Computed values

compound & case & method & remark & result \\
\hline
layered hexagonal (held flat) AlN with Mg on 8.33% of the cation sites and Zr on 8.33% of the cation sites & clamped to the wurtzite phase's (0001) plane at -3% biaxial strain, one quasi-random Al40Mg4Zr4N48 cell & r2SCAN+rVV10 & - & volume per cation site 19.37 Å³; c/a ratio 1.532; mean in-plane stress (positive if tensile) -49.1 GPa \\
zinc-blende AlN doped with 18.8% Be on the cation sublattice and compensated by 6.25% vacancies on the N sublattice & stress-free, one quasi-random Al39Be9N45 cell & r2SCAN+rVV10 & - & volume per cation site 20.29 Å³ \\
polar orthorhombic (Pca21) Hf₀.₅Zr₀.₅O₂ with Gd on 6.25% of the cation sites and compensating vacancies on 1.56% of the O sites & (001) film at +2% biaxial strain, one quasi-random Hf15Zr15Gd2O63 cell, uniform polarization reversal with the polar and spacer layers swapping roles & r2SCAN+rVV10 & 4f levels left out & volume per cation site (at the transition state) 35.19 Å³; theoretical band gap (at the transition state) 3.76 eV \\
wurtzite ZnO with Be on 8.33% of the cation sites & (0001) film at 0% biaxial strain, one quasi-random Zn44Be4O48 cell, uniform polarization reversal through the layered hexagonal structure & r2SCAN+rVV10 & - & volume per cation site (at the transition state) 21.50 Å³; c/a ratio (at the transition state) 1.547; theoretical band gap (at the transition state) 1.59 eV \\
beryllium- and silicon-codoped wurtzite AlN, with 25% and 25% of cation sites occupied, respectively & stress-free, one quasi-random Al24Be12Si12N48 cell, lowest unconstrained path found for polarization reversal in 48 formula units & r2SCAN+rVV10 & - & volume per cation site (at the transition state) 19.19 Å³; c/a ratio (at the transition state) 1.630; theoretical band gap (at the transition state) 4.06 eV \\
polar orthorhombic (Pca21) HfO₂ with La on 6.25% of the cation sites and Nb on 6.25% of the cation sites & (001) film at 0% biaxial strain, one quasi-random Hf28La2Nb2O64 cell, uniform polarization reversal with the polar and spacer layers swapping roles & r2SCAN+rVV10 & - & volume per cation site (at the transition state) 33.79 Å³; theoretical band gap (at the transition state) 3.69 eV \\
rocksalt-structured ZnO with 8.33% of its cation sites taken by Li and 8.33% by B & stress-free, one quasi-random Zn40Li4B4O48 cell & r2SCAN+rVV10 & - & volume per cation site 19.19 Å³ \\
w-AlN with 6.25% Si and 2.08% compensating vacancies on the cation sublattice & (0001) film at 0% biaxial strain, one quasi-random Al44Si3N48 cell, uniform polarization reversal through the layered hexagonal structure & r2SCAN+rVV10 & - & volume per cation site (at the transition state) 18.33 Å³; c/a ratio (at the transition state) 1.428; theoretical band gap (at the transition state) 3.92 eV \\
polar orthorhombic (Pca21) HfO2 with Al on 6.25% of the cation sites and Mo on 3.12% of the cation sites & stress-free, one quasi-random Hf29Al2MoO64 cell, uniform polarization reversal through the tetragonal structure & r2SCAN+rVV10 & the tetragonal structure is distorted & volume per cation site (at the transition state) 33.20 Å³; theoretical band gap (at the transition state) 2.42 eV \\
layered hexagonal (held flat) AlN with Mg on 12.5% of the cation sites and Zr on 12.5% of the cation sites, with the dopants filling whole columns along c & stress-free, Al36Mg6Zr6N48 cell & r2SCAN+rVV10 & - & volume per cation site 21.19 Å³; c/a ratio 1.281 \\
calcium- and titanium-codoped wurtzite AlN, with 8.33% and 8.33% of cation sites occupied, respectively & (0001) film at -1% biaxial strain, one quasi-random Al40Ca4Ti4N48 cell, lowest unconstrained path found for polarization reversal in 48 formula units & r2SCAN+rVV10 & - & volume per cation site (at the transition state) 22.15 Å³; c/a ratio (at the transition state) 1.639; theoretical band gap (at the transition state) 1.97 eV \\
N-doped Pca2₁ HfO₂ with N substituting on 3.12% of the anion sublattice and compensating O vacancies on 1.56% of O sites & clamped to the polar phase's (111) plane at 0% biaxial strain, in its own lowest orientation, Hf32O61N2 cell & r2SCAN+rVV10 & - & volume per cation site 33.26 Å³; mean in-plane stress (positive if tensile) 0.5 GPa \\